Simulation summary

the reaction Al(N(CH3)2)2(iPr-amd)* → Al(N(CH3)2)2* + iPr-amd* on Al/Ni-terminated NiAl(110) (iPr-amd: N,N'-diisopropylacetamidinate) was studied in RPBE//rev-vdW-DF2 (remark: the barrier may be too low, as DFT didn't follow the whole path), where its transition-state energy referenced to the vapour-phase reactant equals 1.47 eV.

Within CCSD(T)//ωB97X-D3(BJ), gaseous In(allyl) (name: (allyl)indium) (remark: not checked against measurements) is found to have a vertical photodetachment energy of the anion of 0.33 eV.

the gas-phase dissociation Zn(allyl)2⁻ (rearranged) → Zn(allyl)⁻ + allyl was studied in ωB97M-V//ωB97X-D3(BJ) (remark: not checked against measurements), where its energy change on dissociation at 0 K equals 1.19 eV.

an isolated system of one neutral scandium atom and one neutral niobium atom (lowest electronic state found, classical scattering by the repulsive part of the potential, by centre-of-mass energy) was studied in scalar-relativistic CCSD(T) (remark: not checked against measurements), where its transport cross section at 100 eV equals 3.92 Å², its transport cross section at 300 eV equals 2.44 Å² and its transport cross section at 1000 eV equals 1.31 Å².

An In atom (bonded to 6 O at 2.09 to 2.38 Å) in amorphous indium gallium zinc oxide with an atomic ratio of In:Ga:Zn = 2:2:1 (defect-free, quenched sample 4) was studied in r2SCAN with semicore states (remark: such values missed their lab check, which had only other elements; a learned potential made the glass), where its ¹¹⁵In quadrupolar coupling constant C_Q equals -202 MHz.

Within r2SCAN+rVV10//rev-vdW-DF2, CH2CHCHCO* → CH2CHCH* + CO* on Ir(211) (remark: the same calculation in rev-vdW-DF2 missed its lab check; the saddle is mainly another motion than the bond's breaking) is found to have an Ea from the adsorbed reactant of 0.21 eV and a transition-state energy referenced to the vapour-phase reactant of -3.72 eV.

Within transition-state theory on r2SCAN+rVV10, tetrakis(tert-butoxo)hafnium adsorbed on a full inhibitor layer of butanethiol (bound by BuSH → C4H9* + S* + ½ H2; 2.7 per nm²), less one molecule per cell, on bare W(110) (1.48 nm² cell) (remark: not checked against measurements; with estimated vibrations) is found to have an activation energy of non-dissociative desorption at 250 °C (Arrhenius) of 1.13 eV, a log10(A_des / s⁻¹) for molecular desorption at 250 °C of 20.8, a log10 of the rate constant for non-dissociative desorption in s⁻¹ at 150 °C of 7.3, a log10 of the rate constant for non-dissociative desorption in s⁻¹ at 250 °C of 9.9 and a log10 of the rate constant for non-dissociative desorption in s⁻¹ at 350 °C of 11.6.

The reaction Br* + H* → HBr(g) (recombinative desorption) at two neighbouring rebonded atoms at a step's foot (Si-Br and Si-H) on otherwise H-saturated Si(001)(2×1) containing rebonded SB steps (4.73 nm² cell) was studied in r2SCAN+rVV10, where its ΔZPE of reaction (to separated products) equals -0.08 eV.